DFT results

Task: estimate the r2SCAN+rVV10 result for the reaction Si2H6(g) → SiH3* + SiH3* (dissociative adsorption) at two neighbouring top atoms (bare Si and bare Si) on otherwise H-covered Si(111) (1.15 nm² cell).
Answer: minimum length of the two newly formed Si-Si bonds in the product state 2.34 angstrom and d(Si–Si) in the product, longer of two new bonds 2.35 angstrom

Task: estimate the r2SCAN+rVV10 result for the reaction SiH2Cl2(g) → SiH2Cl* + Cl* (dissociative adsorption) at the two atoms of one dimer (bare Si and bare Si) on H-terminated Si(001)-(2×1) apart from the reaction site, with one subsurface Ge atom directly below the reaction site (lateral cell area of 2.36 nm²).
Answer: formed Si-Si bond length in the final state (FS) 2.33 angstrom and formed Cl-Si bond length in the final state (FS) 2.09 angstrom

Task: estimate the r2SCAN+rVV10 result for the reaction Si2H6(g) → Si2H5* + H* (dissociative adsorption) at the two atoms of one dimer (bare Si and bare Si) on clean Si(001)-(2×1) with one C atom in the nearest equivalent top-layer site not bonded to the reaction site (lateral cell area of 2.36 nm²).
Answer: formed Si-Si bond length in the final state (FS) 2.34 angstrom and formed H-Si bond length in the final state (FS) 1.49 angstrom

Task: estimate the r2SCAN+rVV10 result for the reaction SiH3CH3(g) → SiH2CH3* + H* (dissociative adsorption) at the two atoms of one dimer (bare Si and bare Si) on clean Si(001)-2×1 with one Ga atom just underneath the site (lateral cell area of 2.36 nm²).
Answer: formed Si-Si bond length in the final state (FS) 2.34 angstrom and formed H-Si bond length in the final state (FS) 1.49 angstrom